Lu2S2Te (Immm), (010) surface, 5.2 Å film / GGA-PBEsol / surface energy per unit area: 0.4 J/m²
Mg2ScSn3 (Cmmm, orthorhombic), (010)-oriented surface, 7.1 Å film / HSE (remark: doubtful: it includes the strain energy of another functional's geometry) / surface energy per unit area: 0.4 J/m²
MoRh4 (I4/m, tetragonal), (110)-oriented surface, 8.5 Å film / optB86b-vdW (remark: doubtful: it includes the strain energy of another functional's geometry) / surface energy per unit area: 3.0 J/m²
CuInGa3 (P21/m), (010) surface, 3.9 Å film / LDA (remark: doubtful: it includes the strain energy of another functional's geometry) / surface energy per unit area: 0.9 J/m²
Sc2ZrIn (I4/mmm, tetragonal), (100)-oriented surface, 6.6 Å film / LDA (remark: doubtful: it includes the strain energy of another functional's geometry) / surface energy per unit area: 1.6 J/m²
Mn5Al (Cmmm), (100) surface, 3.9 Å film / r²SCAN (remark: doubtful: it includes the strain energy of another functional's geometry) / surface energy per unit area: 2.8 J/m²
LiCaSn (P-6m2, hexagonal), (11-20)-oriented surface, 7.3 Å film / MACE-MPA-0 (machine-learned potential) / surface energy per unit area: 0.7 J/m²
Pd2GeSi (P4mm), (110) surface, 14.5 Å film / r2SCAN+rVV10 (remark: doubtful: it includes the strain energy of another functional's geometry) / surface energy per unit area: 1.0 J/m²